Calculated properties

With RPBE//r²SCAN+rVV10, we obtain for the reaction OH(surface) + HBr(g) → Br(surface) + H2O(g) on alpha-Al2O3 (0001) bearing 15.3 bridging OH per nm², with 0.7 OH per nm² replaced by Br (1.37 nm^2 surface supercell) (remark: not checked against measurements) a mean reaction energy between zero coverage and this coverage of 0.31 eV.